Compound, Space group, Case, measured, Theory, Result
thortveitite-type In2Ge2O7, C2/m, -, band gap = 4.43 eV, r2SCAN, calculated band gap 2.75 eV
ordered Zr0.25Ti0.75N, Cmmm, -, -, r2SCAN, shear modulus 182 GPa; Young's modulus 449 GPa
Ba2ZnP2, Ibam, -, -, r2SCAN+rVV10, bulk modulus 47 GPa
Ra2GeS4, Pnma, -, -, r2SCAN+rVV10, shear modulus 17 GPa; Young's modulus 44 GPa
Hf3GeN, Cmcm, -, -, r2SCAN, density 12.82 g/cm³; energy above competing phases -19 meV/atom; cohesive energy 6.77 eV/atom; states at Fermi level 0.40 per eV per atom
Ag2I3Br, P21/m, -, -, rev-vdW-DF2, calculated least direct gap 0.36 eV
A15 Ti3Pt, -, -, -, OFR2, magnetic moment 0.00 μB per atom
MgAuGa, P-62m, -, -, the RPA on formation and cohesion (on r2SCAN's orbitals), cohesive energy by the RPA 2.87 eV per atom; formation energy by the RPA -0.415 eV per atom
TlSbTe2, R-3m, -, -, r2SCAN, bulk modulus 33 GPa
ZnBe3Te4, I-42m, -, -, r2SCAN, volume 24.0 Å³ per atom
rutile TaO2, P42/mnm, -, -, r2SCAN, shear modulus 114 GPa; Young's modulus 301 GPa
InAsO4, I41/a, -, InAsO4 (phase not stated): formation enthalpy = -233.8 kcal/mol (298 K), r2SCAN, formation energy -1.58 eV per atom
Al5As3S3 (100) surface, Pmm2, -, -, r2SCAN, surface energy 0.71 J/m²
CdSnSbP, Cc, -, -, r2SCAN+rVV10, magnetic moment 0.00 μB per atom
Nb3Mn3C, Fd-3m, NSP calculation, -, r2SCAN, formation energy -0.10 eV per atom
Mn2Te3O8, C2/c, -, -, r2SCAN+U, density 4.99 g/cm³; energy above competing phases -18 meV/atom